Calculated properties

formula & system & theory & mean bond length from Bi to the ligand's phosphoryl O [Å] & mean bond length from Bi to water [Å] & number of hydrogen bonds donated to the outer waters & number of hydrogen bonds accepted from the outer waters \\
\hline
aqueous [Bi(H2PO4)2(H2O)4]⁺ & pentagonal pyramidal, singlet, ligand bound by 2 phosphoryl O, protonated at phosphoryl O ×4; ligand, in any protonation state: phosphate & B3LYP-D4/C-PCM with 12 explicit outer waters & 2.285 & 2.496 & 8 & 5 \\